Task: estimate the PET-MAD-S 1.6 (machine-learned potential) result for ordered PbSn2Cd0.5Hg0.5Te4 (Fmmm).
Answer: average volume per atom 32.1 Å³/atom